Calculated properties

Formula	Space group	Case	Method	Result
CoNi3Ge2Si2	Pm	uniaxial strain ∥ [010]: +3%	DFT (PBEsol)	lattice constant a 5.164 Å; b-axis lattice constant 3.376 Å; c-axis lattice parameter 5.684 Å; density 7.313 g/cc; average nearest-neighbor distance ⟨d_NN⟩ 2.286 Å; d_min(Co–first shell) 2.280 Å
Fe2ZrSi2	I4/mmm	-	rev-vdW-DF2	D(E) averaged from about 0.2 eV below to about 0.2 eV above E_F 0.739 states/eV per atom